DFT results

Formula	System	Functional	Remark	Number of electrons transferred per unit area from layer 1 to layer 2 above it [×10¹² cm⁻²]	Number of electrons transferred per unit area from layer 2 to layer 3 above it [×10¹² cm⁻²]
a stack of MoS2, WS2 and WS2 (bottom to top) in AbA BcB AbA stacking	sites lettered from the bottom, anions in capitals, strained to a common lattice	r2SCAN+rVV10	not checked against measurements	0.70	-1.61
stack of MoSe2, MoSe2 and WSe2 (bottom to top) in AbA BcB CbC stacking	stacking listed bottom to top, anions in uppercase, layers strained to a common in-plane lattice constant	r2SCAN+rVV10	not checked against measurements	1.42	-0.96